r2SCAN predicts that Al5N2P2Bi (I-4m2) has a ρ of 4.151 g/cm³, a ⟨dNN⟩ of 2.149 Å, a unit cell dimension a of 3.542 Å, a unit cell dimension c of 27.67 Å and an average distance from the Bi site to its 4 nearest neighbors of 2.876 Å.
r2SCAN gives PdPt₃Al₈ (Pm-3m, cubic) a ρ of 7.343 g/cm³, a ⟨dNN⟩ of 2.553 Å, a unit cell dimension a of 5.899 Å and an average distance from the Al site to its 4 nearest neighbors of 2.554 Å.
r2SCAN predicts that V₅Cu (P4/mmm, tetragonal) has a ρ of 6.763 g/cm³, a ⟨dNN⟩ of 2.548 Å, a unit cell dimension a of 3.004 Å, a unit cell dimension c of 8.657 Å and an average distance from the V site to its 14 nearest neighbors of 2.737 Å.
r2SCAN gives PbGa₂Te₄ (Cccm, orthorhombic) a ρ of 6.205 g/cm³, a ⟨dNN⟩ of 2.749 Å, a unit cell dimension a of 6.772 Å, a b-axis length of 11.62 Å, a unit cell dimension c of 11.66 Å and an average distance from the Pb site to its 8 nearest neighbors of 3.455 Å.
r2SCAN predicts that Y₂SbTe (Imma, orthorhombic) has a ρ of 5.981 g/cm³, a ⟨dNN⟩ of 3.068 Å, a unit cell dimension a of 8.749 Å, a b-axis length of 12.38 Å and a unit cell dimension c of 8.756 Å.
r2SCAN predicts that ScNb₂O₆ (P-1, triclinic) has a ρ of 5.071 g/cm³, a ⟨dNN⟩ of 1.999 Å, a unit cell dimension a of 4.791 Å, a b-axis length of 5.720 Å and a unit cell dimension c of 7.838 Å.
HSE06+D3 predicts that C₃₆H₃₀Se₆ (P-1, triclinic) has a ρ of 1.884 g/cm³, a ⟨dNN⟩ of 1.222 Å, a unit cell dimension a of 5.263 Å, a b-axis length of 8.440 Å, a unit cell dimension c of 19.19 Å and an average distance from the Se site to its 2 nearest neighbors of 1.922 Å.
r2SCAN gives A15 V₃Co (+2% [110] uniaxial strain) a ρ of 7.093 g/cm³, a ⟨dNN⟩ of 2.376 Å, a minimum first-shell coordination distance d_min of V of 2.301 Å, a maximum first-shell bond length around vanadium of 2.862 Å and an average lateral strain of -0.570 %.
PBEsol gives CoAu2CuBi2 (C2/m) a ρ of 13.47 g/cm³, a ⟨dNN⟩ of 2.671 Å, a unit cell dimension a of 6.034 Å, a b-axis length of 12.64 Å, a unit cell dimension c of 4.160 Å and a cell angle beta (conventional cell) of 133.5 °.
r2SCAN gives Al₃MoC₄ (R-3m, rhombohedral) a ρ of 4.781 g/cm³, a ⟨dNN⟩ of 2.112 Å, a unit cell dimension a of 2.978 Å, a unit cell dimension c of 30.51 Å and an average distance from the Al site to its 6 nearest neighbors of 2.138 Å.
r2SCAN+rVV10 gives MoTiTe4 (P-6m2) a ρ of 6.749 g/cm³, a ⟨dNN⟩ of 2.754 Å, a unit cell dimension a of 3.645 Å, a unit cell dimension c of 13.99 Å and an average distance from the Ti site to its 6 nearest neighbors of 2.765 Å.
r2SCAN predicts that RaZn₂P₂ (P-3m1, trigonal) has a ρ of 6.051 g/cm³, a ⟨dNN⟩ of 2.650 Å, a unit cell dimension a of 4.166 Å, a unit cell dimension c of 7.646 Å and an average distance from the Zn site to its 4 nearest neighbors of 2.493 Å.
r2SCAN+D3(BJ) predicts that simple cubic As has a ρ of 6.433 g/cm³, a ⟨dNN⟩ of 2.684 Å, a unit cell dimension a of 2.684 Å and an average first-shell bond length around the As site of 2.684 Å. When As (trigonal, R-3m) is measured, the density is 5.7 g/cm³ (native mineral).
r2SCAN gives Al₃Ga₃N₅As (P3m1, trigonal) a ρ of 4.610 g/cm³, a ⟨dNN⟩ of 1.952 Å, a unit cell dimension a of 3.101 Å, a unit cell dimension c of 18.82 Å and an average distance from the Al site to its 4 nearest neighbors of 1.888 Å.
r2SCAN predicts that ScGa2Al4P7 (Imm2) has a ρ of 2.850 g/cm³, a ⟨dNN⟩ of 2.384 Å, a unit cell dimension a of 3.893 Å, a b-axis length of 3.894 Å, a unit cell dimension c of 39.13 Å and an average distance from the Sc site to its 4 nearest neighbors of 2.544 Å.
r2SCAN predicts that Mg₂GeSe₄ (Fd-3m, cubic) (biaxial ε∥ = -0.75%, (001) plane) has a ρ of 4.540 g/cm³, a ⟨dNN⟩ of 2.483 Å, a minimum first-shell coordination distance d_min of Mg of 2.676 Å, a maximum first-shell bond length around magnesium of 2.694 Å and a strain perpendicular to the (001) plane of 0.812 %.